Computed values

polar Pca2₁ phase of Hf0.5Zr0.5O2 with 6.25 cat.% Sr and compensating vacancies on 3.12% of O sites, εxx = εyy = -2% referred to the polar phase's (111) plane, this phase's own lowest-energy orientation, one SQS realization, Hf15Zr15Sr2O62; r²SCAN+rVV10; average effective coordination number of O: 3.3; average bond length lav of O: 2.121 Å